Q: What does HSE give for monoclinic BaSiS3 (P21/c)?
A: The calculated Eg is 3.91 eV.